Calculated properties

* Sn2Se3 [R-3m], neutral Se vacancy (3-fold site), 35-atom cell: rVV10 average DOS within approximately ±0.4 eV of the Fermi level 0.458 states/eV per atom
* hexagonal InNb$_{4}$SiC$_{2}$ [P-6m2, hexagonal], neutral vacant In site, 32-site supercell: DFT-HSE06 average DOS within approximately ±0.4 eV of the Fermi level 0.366 states/eV per atom